compound	system	method	remark	segregation energy from its most stable site in bulk Mo (negative if bound) (most stable site) [eV]
N at the Σ3 CSL twist boundary on the (110) plane of bcc Mo	solute concentration per unit boundary area: 1.19 nm⁻²	r2SCAN	this method missed its lab check	-1.38